A bromine interstitial in Ta$_{2}$N (P$\bar{3}$1m, trigonal) (most stable site, Br next to 6 Ta and 3 N, host Ta/N displaced off the lattice sites, Br taken from Br2 gas) was studied in r²SCAN (remark: not checked against measurements; the lowest interstitial has a host atom off its site, which may take a high barrier to reach; in the undisturbed crystal it would dissolve less, bind to vacancies more strongly and perhaps move faster; the small cell strains the interstitial, raising its energy), where its E$_{sol}$ (no ZPE) equals 7.61 eV and its heat of solution with zero-point correction equals 7.64 eV. A hydroxyl's O at interstitial H (charge +1) in amorphous Ga-Zn oxide (Ga:Zn = 2:1) was studied in r²SCAN with half a core hole (remark: such values missed their lab check; a learned potential made the glass; some sites include a lasting rearrangement of the glass), where its mean O K-edge onset energy of the 8 sites coordinated by 1 Ga and 2 Zn (at a cross section of 0.25 Mb, 1 eV broadening, aligned to the experimental ZnO peak) equals 534.43 eV, its site-averaged O K-edge XANES centroid (32 sites, range 528–548 eV, broadening 1 eV, aligned to the experimental ZnO peak) equals 540.49 eV, its O K-edge absorption centroid (528–548 eV, 1 eV broadening, calibrated to the measured ZnO peak, minimum over 32 sites) equals 540.06 eV, its O K-edge absorption centroid (528–548 eV, 1 eV broadening, calibrated to the measured ZnO peak, maximum over 32 sites) equals 541.03 eV, its dispersion (1 s.d.) of oxygen K-edge X-ray absorption centroids across 32 sites equals 0.27 eV and its normalized first moment of the O K-edge absorption spectrum over 528–548 eV (1 eV broadening, calibrated to the measured ZnO peak, 12-site average for O bound to 2 Ga) equals 540.60 eV. A Zr atom (bonded to 5 O at 2.05 to 2.14 Å; 2.5 Å from the defect's centre; 0.9 Å into the amorphous ZrO2 from the interface) at an O vacancy (charge -1; spin moment 1 μB; 1.9 Å into the amorphous ZrO2 from the interface) in a stack of amorphous Al$_{2}$O$_{3}$ with an amorphous ZrO$_{2}$ overlayer was studied in r²SCAN ΔSCF on HSE06 geometries (remark: atoms' shifts narrowly missed their lab check; one small model of the interface; the mean of any spin-split line; includes a move of the unpaired electrons, which photoemission may not show), where its Zr 3d CLS vs. the same atom with the defect absent equals -1.98 eV. gaseous ReO2Cl3 (name: trichlorodioxorhenium) was studied in G0W0@ωB97X-D3(BJ)//ωB97X-D3(BJ) (remark: not checked against measurements), where its BE of occupied level 1 (levels counted from the highest, degeneracies grouped) equals 11.1 eV, its BE of occupied level 2 (levels counted from the highest, degeneracies grouped) equals 12.0 eV, its BE of occupied level 3 (levels counted from the highest, degeneracies grouped) equals 12.1 eV, its BE of occupied level 4 (levels counted from the highest, degeneracies grouped) equals 12.1 eV, its BE of occupied level 5 (levels counted from the highest, degeneracies grouped) equals 12.5 eV and its BE of occupied level 6 (levels counted from the highest, degeneracies grouped) equals 12.8 eV. Within DD-PBE0 on HSE06 geometries, a defect pair of aluminum substituting for lanthanum and nitrogen substituting for oxygen in hexagonal La$_{2}$O$_{3}$ (P$\bar{3}$m1, trigonal) (charge +2, spin 1/2, on the O site with 4 La at a mean 2.39 Å, about C1 symmetry, nucleus: O with 5 La at 2.42 to 2.98 Å, 3.14 Å from the atom with the most spin) is found to have a ¹⁷O A$_{iso}$ of -5.83 MHz, an anisotropic ¹⁷O hyperfine coupling constant b (A∥ = a + 2b) of -3.77 MHz, a C$_{Q}$(¹⁷O) of 1.02 MHz and a spin-up minus spin-down electron count in the atom's Voronoi cell of 0.023 electrons. Y on Si's site in 4H-SiC (P63mc) (4H polytype, quasi-cubic (k) Si site, neutral, 1 unpaired electron) was studied in r²SCAN (remark: rough, as its electronic state depends on the k-points), where its on-site IFC of Y (softest axis) equals 16.3 eV/Å², its Y self-force constant in the principal direction of intermediate stiffness equals 18.4 eV/Å² and its on-site spring constant k$_{max}$ of yttrium in the direction of greatest stiffness equals 23.2 eV/Å². A defect pair of fluorine substituting for oxygen and nitrogen substituting for oxygen in rutile SnO$_{2}$ (charge +1, spin 1/2, about C2v symmetry, nucleus: Sn with 4 O at 2.01 to 2.05 Å, 1 N at 2.09 Å and 1 F at 2.24 Å, 2.09 Å from the atom with the most spin, mean of 2 alike) was studied in r²SCAN on HSE06 geometries, where its spin-up minus spin-down electron count in the atom's Voronoi cell equals -0.008 electrons. the reaction cyclo[C(CH3)(SiI3)CHCHCHCH]* → cyclo[C(CH3)(SiI2)CHCHCHCH]* + I* on Si-terminated HfSi(210) (axes b < c < a) was studied in optB88-vdW//rev-vdW-DF2 (remark: the same calculation in rev-vdW-DF2 missed its lab check; the barrier may be too low, as DFT didn't follow the whole path; it probably has a faster way to split; the top lies below the separated reactants or products), where its TS energy vs. gas-phase reactant equals -2.49 eV. O_i near the a-HfO$_{2}$/a-Al$_{2}$O$_{3}$ interface (depth 3.2 Å in a-HfO$_{2}$ from interface 2, q = +2: 1 Al, 1 Hf and 1 O neighbours, q = -2: 1 Al and 2 Hf neighbours) was studied in TASK (remark: one site in one model; the same calculation in HSE06 missed its lab check), where its effective electron correlation energy, U_eff, of the defect in charge state 0 equals 0.50 eV. the reaction HI* → H* + I* on Ru(0001) precovered with 6.9 Cl per nm² (1.02 nm² cell) was studied in rev-vdW-DF2 (remark: this method missed its lab check on clean surfaces' barriers; any barrier to entering the layer is left out), where its TS energy vs. gas-phase reactant equals -0.11 eV. a substrate-free Hf$_{0.5}$Zr$_{0.5}$O$_{2}$ film with a thickness of 6 cation layers, cut parallel to the (001) plane of the polar Pca21 crystal (polar axis c, Hf and Zr in alternate planes, 1×2 cell, with 2 × (OH⁻ added on the positive face and H⁺ added on the negative face), doped with 1 La for Hf and 1 F for O per 53 Å² cell, dopants in the outermost cation layer at the polarization's positive face) was studied in one-shot HSE06 on r²SCAN+rVV10 orbitals and geometries (remark: the same calculation in r2SCAN+rVV10 missed its lab check; includes a lasting rearrangement of the host with the dopants in the middle; includes a rearrangement of a face with the dopants in the middle), where its energy change on moving La from the middle of the film to the given site (negative if favorable) equals -1.388 eV per La. Within r²SCAN, an In atom (bonded to 5 O; 3.33 Å from the defect) at an O vacancy (charge +2; the missing O was bonded to 3 In; nearest metals In at 2.3 Å, In at 2.6 Å, Ga at 2.9 Å, In at 3.3 Å and Ga at 3.4 Å) in amorphous In-Ga oxide (In:Ga = 2:1) (remark: not checked against measurements; a learned potential made the glass; without the cell's charged background, about 0.2 eV higher per unit of positive charge; with the core hole its sign may differ) is found to have an initial-state chemical shift of the In 1s binding energy from its mean in the defect-free film of 0.02 eV and an initial-state chemical shift of the In 1s XPS binding energy from the same atom's defect-free value of 0.03 eV.